Calculated properties

1. rock-salt SrO (space group Fm-3m, no. 225), +3.6% shear, axes [001] and [110]: DFT-r2SCAN mean nearest-neighbour distance 2.585 Å, shortest Sr nearest-neighbour distance 2.585 Å, maximum first-shell bond length around strontium 2.585 Å
2. D03 WTa3 (space group Fm-3m, no. 225): DFT-PBEsol (remark: without LO-TO splitting) highest-frequency Γ mode without LO–TO splitting 184 1/cm